First-principles data

crystal  symmetry  case  theory  result
Ta2Co  #140  -  PBEsol+DMFT  max. long-lived d moment (PM state) 0.094 μ_B; maximum short-time (τ = 0) d-shell moment 1.435 μ_B
ordered W0.5Mo0.5S0.75Te1.25  #156  Nb dopant on a W site (next to 6 Te), doped with 25% niobium  PBEsol+DMFT  max. long-lived d moment (PM state) 0.280 μ_B; maximum short-time (τ = 0) d-shell moment 1.774 μ_B
L12 Fe3Pt  Pm-3m  Ni substituting for Pt, 1 in 8  PBEsol+DMFT  max. long-lived d moment (PM state) 2.289 μ_B; maximum short-time (τ = 0) d-shell moment 2.649 μ_B
AgNi3PdSn  #160  -  PBEsol+DMFT  max. long-lived d moment (PM state) 0.311 μ_B; maximum short-time (τ = 0) d-shell moment 1.007 μ_B; effective mass enhancement 2.108
Fe2NiGa  #139  (100)-oriented surface, 6.9 Å slab  PBEsol+DMFT  max. long-lived d moment (PM state) 2.410 μ_B; maximum short-time (τ = 0) d-shell moment 2.652 μ_B
CoAgAl2  P-3m1  In substituting for Al, 1 in 18  PBEsol+DMFT  max. long-lived d moment (PM state) 0.385 μ_B; maximum short-time (τ = 0) d-shell moment 1.388 μ_B
Ca2VO3  C2/m  Ti substituting for V, 1 in 8  PBEsol+DMFT  max. long-lived d moment (PM state) 2.916 μ_B; maximum short-time (τ = 0) d-shell moment 2.991 μ_B
YFeF6  #225  -  PBEsol+DMFT  max. long-lived d moment (PM state) 4.810 μ_B; maximum short-time (τ = 0) d-shell moment 4.828 μ_B
Zr2Co2Sn  #65  (110)-oriented surface, 3.7 Å slab  PBEsol+DMFT  max. long-lived d moment (PM state) 0.186 μ_B; maximum short-time (τ = 0) d-shell moment 1.450 μ_B; effective mass enhancement 1.243
copper(II) tantalate (CuTa2O6)  #44  Co dopant on a Cu site, 1/4 substitution  PBEsol+DMFT  max. long-lived d moment (PM state) 2.869 μ_B; maximum short-time (τ = 0) d-shell moment 2.896 μ_B
Hf7CrZn4N4  #8  -  PBEsol+DMFT  max. long-lived d moment (PM state) 1.712 μ_B; maximum short-time (τ = 0) d-shell moment 2.659 μ_B; effective mass enhancement 1.926
TiVMo2O6  #146  Nb dopant on a Ti site, 1/4 substitution  PBEsol+DMFT  max. long-lived d moment (PM state) 2.069 μ_B; maximum short-time (τ = 0) d-shell moment 2.474 μ_B